* clean TiN(100) surface after addition of 16.8 F/nm², recoil ejection of TiF from the surface, TiF with 5 Ti-N bonds to the surface given a translational kick straight out along the normal, its Ti starting 1.80 Å under the highest atom, in a 0.71 nm² cell at 0 K: r2SCAN molecular dynamics (remark: not checked against measurements) estimated residual outward kinetic energy of TiF after escape, for a recoil energy of 11.49 eV 0.91 eV, estimated residual outward kinetic energy of TiF after escape, for a recoil energy of 12.28 eV 2.24 eV